Simulation summary

[PET-OMat-S (machine-learned potential)] Ga₂LaNi₂Sc [P3̄m1]: formation energy = -0.61 eV per atom
[r2SCAN meta-GGA] L12 FePt₃ (remark: not the ground state): lattice constant a = 3.889 Å; vs observed: a = 3.866 Å (isoferroplatinum)
[HSE06 hybrid DFT] B₂FeMn(010) surface [Amm2], 4.3 Å thick film: magnetic moment = 1.39 μB per atom
[rVV10] uranyl fluoride [R3̄m], 2D sheet, layer number N = 1: cleavage energy = 0.24 J/m²
[PET-OMAD-S (machine-learned potential)] Ge₄MoSi₄Ti₂W [C222]: shear modulus (Hill average) = 106.2 GPa, Young's modulus (Hill average) = 260.4 GPa, highest zone-centre vibration of the computed cell = 396.0 cm⁻¹, energy of mixing from TiWGe2Si2 and TiMoGe2Si2 in the F222 structure = -0.555 meV/atom, Poisson's ratio (Hill average) = 0.226, longitudinal speed of sound in a polycrystal = 6.310 km/s
[r2SCAN meta-GGA] Al₅As₇Ga₂ [Cm], Asᵢ× defect, supercell size: 42 atoms: net spin moment of the cell = 1 μB, largest spin moment on one atom = 0.325 μB
[GGA-PBEsol] GdO₂Rb(112̄0) surface [R3̄m], 3.5 Å thick film: largest spin moment on one atom = 6.770 μB
[MACE-MPA-0 (machine-learned potential)] ordered HgSe₀.₄Te₀.₆ [Imm2]: bulk modulus = 37 GPa
[SOGGA] A15 Mo3Sn [Pm-3n], Zr substituting for Mo, 1 in 24: substitution energy = -0.75 eV
[r2SCAN meta-GGA] Al₄Ba₂CuGa₃ [P4̄m2], V_Ba× defect, 30-atom supercell, referenced to the pure elements: formation energy = 3.38 eV
[SCAN] PbBi2S4 [R-3m], sheet, 2 layers: ionization energy = 6.34 eV
[r2SCAN-L] Al₃CuTi₂ [P3m1]: density of states within about 0.4 eV of the Fermi level = 0.702 states/eV per atom
[r2SCAN meta-GGA] Se₈TaW₃ [Imm2], Br_Se defect (site 4 of 4), 1 out of 16: density of states within about 0.4 eV of the Fermi level = 0.184 states/eV per atom
[r2SCAN meta-GGA] AgMg₂Ni [Fm3̄m]: formation energy = -0.10 eV per atom
[HSE06 hybrid DFT] B₃GaN₂P₂ [Cm], B_Ga× defect (3-fold site), supercell size: 32 atoms: density of states within about 0.4 eV of the Fermi level = 0.101 states/eV per atom
[r2SCAN meta-GGA] Cr₂K₂O₈Sr [R3̄m]: volume = 14.9 Å³ per atom